First-principles data

crystal  symmetry  case  method  surface formation energy [J/m2]
B2 IrAl  Pm-3m  (110) surface, 16.9 Å film  PBEsol  2.01